Simulation summary

- Co5NiS8 (#119), neutral vacant Co site (Va_Co) (6-fold site), pure-element reservoirs, 28-atom supercell: DFT (LDA) (remark: doubtful: it includes the strain energy of another functional's geometry) defect formation enthalpy ΔHf 2.69 eV
- Ga3As2Sb (#115), neutral vacant Ga site (Va_Ga) (site 2 of 3), pure-element reservoirs, 24-atom supercell: hybrid DFT (HSE06) (remark: doubtful: it includes the strain energy of another functional's geometry) defect formation enthalpy ΔHf 3.01 eV
- Co2GaGe (Fm-3m), neutral Ge vacancy, 32-atom cell, from the pure elements: DFT (LDA) (remark: doubtful) defect formation enthalpy ΔHf 0.96 eV
- KLi2F3 (#139), neutral vacant F site (Va_F) (4-fold site), pure-element reservoirs, 54-atom supercell: DFT (r2SCAN) defect formation enthalpy ΔHf 7.11 eV